LiTlNpBr$_5$ [C2/c]
functional: r²SCAN+rVV10
electron DOS effective mass: 18 m₀
N$_c$ at room temperature: 2e+21 cm⁻³
gap to the next-higher conduction band in the same spin channel: 0.00 eV
separation between E$_c$↑ and E$_c$↓: 0.68 eV
effective hole mass: 8.0 m₀
DOS effective mass m*$_{DOS}$ (holes): 4.7 m₀

RbKMg2Sb2 [P4mm]
functional: r²SCAN+rVV10
V/N: 32.5 Å³ per atom

Au$_2$Zn$_3$ [Cmcm]
functional: DFT-r2SCAN
shortest Au–Zn distance: 2.69 angstrom

FrRbVSe3 [C2/m]
functional: r²SCAN+rVV10
highest spin moment in any atom-centred sphere: 0.55 μB

MnBAsO [Pmc2$_1$]
functional: DFT-HSE06
theoretical band gap: 0.00 eV

MgCr$_4$Se$_8$ [F$\bar{4}$3m]
functional: DFT-r2SCAN
Drude plasma energy ħΩ_p: 0.68 eV
v$_F$,rms: 1.75 ×10⁵ m/s
product of electrical resistivity ρ and carrier mean free path λ: 262 ×10⁻¹⁶ Ω m²
transport spin polarization P$_t$: 86 %

NaYPd6O8 [Pm-3]
functional: DFT-r2SCAN
V/N: 11.9 Å³ per atom

CaScGe2 [Amm2]
functional: DFT-r2SCAN
real part of the dielectric function at 633 nm: 9.5
imaginary dielectric function ε$_2$(633 nm): 11

Rh$_5$PtAl$_6$ [Cmmm]
functional: DFT-r2SCAN
shortest Rh–Al distance: 2.56 angstrom
shortest Pt–Al distance: 2.62 angstrom

Y$_5$SnS$_4$ [I4/m]
functional: DFT-r2SCAN
V/N: 23.0 Å³ per atom

Ca$_3$YIn$_2$ [Pmc2$_1$]
functional: DFT-r2SCAN
shear elastic modulus: 22.3 GPa
modulus of elasticity: 55.5 GPa
Poisson ratio: 0.25
crystallographic density D$_x$: 3.93 g/cm3
bulk modulus (K): 36.0 GPa
elastic anisotropy index Aᵁ: 0.35

La8SnSb5 [I-4]
functional: r²SCAN+rVV10
mean Bader charge on lanthanum atoms: 1.32 e
mean Bader charge on tin atoms: -1.82 e
mean Bader charge on antimony atoms: -1.75 e

Ni$_5$GaBi [P4/mmm]
functional: DFT-r2SCAN
formation energy: -0.05 eV atom⁻¹

SrLa2Zn3 [P4/mmm]
functional: DFT-r2SCAN
average QTAIM atomic volume of Sr: 21.9 Å^3
average QTAIM atomic volume of La: 25.9 Å^3
average QTAIM atomic volume of Zn: 30.2 Å^3

BaRhPtSn$_2$ [P4/nmm]
functional: DFT-r2SCAN
bulk modulus (K): 86.8 GPa

CaCrB$_3$O$_7$ [Cmme]
functional: r²SCAN+U shifted to the HSE06 gap
photon energy at which the direct absorption coefficient reaches 1 μm⁻¹: 5.02 eV
theoretical excess of the optical onset over the energy gap: 0.45 eV
photon energy at which the direct absorption coefficient reaches 10 μm⁻¹: 6.36 eV
α at 589 nm (direct transitions only): 0.00 per μm
maximum theoretical PV efficiency for a 0.5-micrometer-thick absorber (direct absorption only): 0.0 %

CoMnCr$_2$O$_6$ [R3]
functional: r²SCAN+U
shortest Mn–O distance: 1.91 angstrom
shortest Cr–O distance: 1.96 angstrom
shortest Co–O distance: 1.99 angstrom

HfTi$_2$N [Cmmm]
functional: DFT-r2SCAN
DOS(E$_F$) (with SOC): 0.39 per eV per atom
atomisation energy per atom including spin-orbit effects: 6.14 eV atom⁻¹

Sn$_4$Bi [P2$_1$/c]
functional: DFT-HSE06
theoretical band gap with SOC: 0.00 eV

ScAg$_4$Sn [P6/mmm]
functional: DFT-r2SCAN
number of electrons in occupied 5p states per Sn atom: 3.3
centre of gravity of the occupied Sn 5p states with respect to the Fermi energy: -2.76 eV

Ti$_5$Rh$_4$Ga [P4/mmm]
functional: DFT-r2SCAN
N_3d(E$_F$) of Ti in states/(eV·Ti atom): 1.33
N_4d(E$_F$) of Rh in states/(eV·Rh atom): 0.67
N_4s(E$_F$) of Ga in states/(eV·Ga atom): 0.039
N_4p(E$_F$) of Ga in states/(eV·Ga atom): 0.12

C$_{26}$H$_{24}$CoN$_{10}$O$_4$S$_4$ [P$\bar{1}$]
functional: r²SCAN+rVV10
formation energy: -0.11 eV atom⁻¹

HfSb [P6$_3$/mmc]
functional: DFT-r2SCAN
zz component of the Hf electric-field-gradient tensor in its principal axis system: -27.2 ×10²¹ V/m²
asymmetry parameter η of the Hf EFG tensor: 0.00
Hf quadrupolar coupling constant C$_Q$ (absolute value): 2217 MHz
highest zero-field quadrupole resonance frequency of the Hf nuclei: 475 MHz
zz component of the Sb electric-field-gradient tensor in its principal axis system: 1.95 ×10²¹ V/m²
asymmetry parameter η of the Sb EFG tensor: 0.00

SrPtBr$_6$ [C2/c]
functional: r²SCAN+rVV10
formation energy: -1.13 eV atom⁻¹